Computed values

InNdSiO₅ [C2/c, #15], NSP calculation / r2SCAN (remark: 4f levels left out) / calculated smallest valence-to-conduction band separation at the same k-point 3.48 eV
Y6ZnGe2S14 [P3] / HSE06 / calculated smallest valence-to-conduction band separation at the same k-point 3.13 eV / crystal density 4.11 g/cm3 / energy relative to competing phases 26 meV atom⁻¹
CoMn2O5 [P-1] / r²SCAN+U / calculated smallest valence-to-conduction band separation at the same k-point 1.68 eV
FeCuErSrO₅ [P4mm, #99] / r²SCAN+U (remark: 4f levels left out) / calculated smallest valence-to-conduction band separation at the same k-point 1.36 eV
Mg₃NbO₅ (magnesium niobium oxide) [P1̄, #2] / r2SCAN / calculated smallest valence-to-conduction band separation at the same k-point 0.69 eV
ZrNbF6 [Fm-3m] / HSE06 / calculated smallest valence-to-conduction band separation at the same k-point 2.11 eV
Cr₂SiO₄ [Fddd, #70] / HSE06 / calculated smallest valence-to-conduction band separation at the same k-point 4.16 eV
Sc2Se3 [P-31m] / r²SCAN+rVV10 / calculated smallest valence-to-conduction band separation at the same k-point 1.01 eV; vs experimental value: Sc2Se3 (Fddd): band gap = 2.13 eV
KCoO₂ (potassium cobalt oxide) [I4̄2d, #122] / HSE06 / calculated smallest valence-to-conduction band separation at the same k-point 2.77 eV
RaBiO₃ (radium bismuth oxide) [R3, #146] / HSE06 / calculated smallest valence-to-conduction band separation at the same k-point 2.80 eV
K2Fe2TiO6 [C2221] / HSE06 / calculated smallest valence-to-conduction band separation at the same k-point 4.56 eV / crystal density 2.80 g/cm3 / energy relative to competing phases 70 meV atom⁻¹
CdI2-type SiS₂ [P3̄m1, #164] / HSE06 / calculated smallest valence-to-conduction band separation at the same k-point 2.83 eV
Sr₃CoTaO₇ (strontium cobalt tantalum oxide) [I4mm, #107] / r²SCAN+U / calculated smallest valence-to-conduction band separation at the same k-point 1.28 eV